Calculated properties

In5SnIrSi2O8S (space group I4); r2SCANh; calculated min. direct gap: 2.23 eV; calculated band gap including spin-orbit coupling: 2.15 eV; mass per unit volume: 6.77 g/cc; E_hull (compound itself excluded from the hull): 104 meV atom⁻¹